Computed values

r2SCAN+rVV10 gives SbI3Br2Cl6 [P-1] a density of 3.70 g cm⁻³, an energy above the convex hull of competing phases of -3 meV per atom and a cohesive energy of 2.03 eV atom⁻¹.